{"formula": "Cs5BiO", "sg": "Immm", "xc": "r2SCAN+rVV10", "first-neighbor distance r(Cs–O) [Å]": 2.72, "first-neighbor distance r(Cs–Bi) [Å]": 4.05}
{"formula": "VNiGe (vanadium nickel germanide)", "sg": "No. 11", "xc": "r2SCAN", "first-neighbor distance r(Ni–Ge) [Å]": 2.32, "first-neighbor distance r(V–Ge) [Å]": 2.54}
{"formula": "Th(BH₄)₃", "sg": "No. 226", "xc": "r2SCAN", "first-neighbor distance r(B–H) [Å]": 1.23, "first-neighbor distance r(Th–H) [Å]": 2.41}
{"formula": "YScBiTe (yttrium scandium bismuth telluride)", "sg": "No. 160", "xc": "r2SCAN+rVV10", "first-neighbor distance r(Sc–Bi) [Å]": 2.92, "first-neighbor distance r(Sc–Te) [Å]": 3.02, "first-neighbor distance r(Y–Bi) [Å]": 3.12}
{"formula": "Sr₂Ni₂Si (strontium nickel silicide)", "sg": "No. 166", "xc": "r2SCAN+rVV10", "first-neighbor distance r(Ni–Si) [Å]": 2.35, "first-neighbor distance r(Sr–Ni) [Å]": 2.91}
{"formula": "Cu₂O(SeO₃)", "sg": "No. 198", "xc": "r2SCAN+U", "first-neighbor distance r(Se–O) [Å]": 1.71, "first-neighbor distance r(Cu–O) [Å]": 1.91}
{"formula": "Li(NH₃)₂Br", "sg": "No. 15", "xc": "r2SCAN+rVV10", "first-neighbor distance r(N–H) [Å]": 1.02, "first-neighbor distance r(Li–N) [Å]": 2.03, "first-neighbor distance r(Li–Br) [Å]": 2.47}
{"formula": "KHgAsSe₃", "sg": "No. 11", "xc": "r2SCAN+rVV10", "first-neighbor distance r(As–Se) [Å]": 2.38, "first-neighbor distance r(Hg–Se) [Å]": 2.64, "first-neighbor distance r(K–Se) [Å]": 3.30}
{"formula": "Ba₃AgBi₆Se₁₃ (barium silver bismuth selenide)", "sg": "No. 11", "xc": "r2SCAN+rVV10", "first-neighbor distance r(Bi–Se) [Å]": 2.71, "first-neighbor distance r(Ag–Se) [Å]": 2.75, "first-neighbor distance r(Ba–Se) [Å]": 3.29}
{"formula": "Ba₂Au₃ intermetallic", "sg": "No. 166", "xc": "r2SCAN", "NN Au–Au separation [Å]": 2.78, "first-neighbor distance r(Ba–Au) [Å]": 3.38}
{"formula": "Rb₃Ca₂RhO₆ (rubidium calcium rhodium oxide)", "sg": "No. 12", "xc": "r2SCAN", "first-neighbor distance r(Rh–O) [Å]": 2.00, "first-neighbor distance r(Ca–O) [Å]": 2.36, "first-neighbor distance r(Rb–O) [Å]": 2.76}
{"formula": "C₃₂H₃₀Mn₂N₂O₁₀", "sg": "No. 2", "xc": "r2SCAN+rVV10", "first-neighbor distance r(H–O) [Å]": 0.98, "first-neighbor distance r(H–C) [Å]": 1.08, "first-neighbor distance r(C–O) [Å]": 1.25, "first-neighbor distance r(N–C) [Å]": 1.34, "NN C–C separation [Å]": 1.35, "first-neighbor distance r(Mn–O) [Å]": 2.11}